DFT results

With BEEF-vdW, we obtain for TaMoReSe6 (space group Cm) an average electron effective mass of 1.12 mₑ.